DFT results

Compound  Space group  Method  Bare plasma frequency ω$_{pl}$ [eV]  v$_{F}$,rms [×10⁵ m/s]  ρ·λ [×10⁻¹⁶ Ω m²]  Minimum unscreened plasma frequency [eV]  Drude plasma energy (maximum over directions) [eV]  Best-axis ρλ [×10⁻¹⁶ Ω m²]
Bi$_{2}$MnO$_{8}$Pt  #65  r2SCAN meta-GGA  2.39  3.50  33.7  1.88  3.13  20.9